Simulation summary

Compound  Symmetry  Method  Remark  Excess enthalpy over a mechanical mixture of P4mm TiMoWO9 and P4mm HfMoWO9 [meV/atom]
HfTiMo2W2O18  I4mm  r2SCAN meta-GGA  doubtful: the cell and its end members may not have kept one structure  -13.02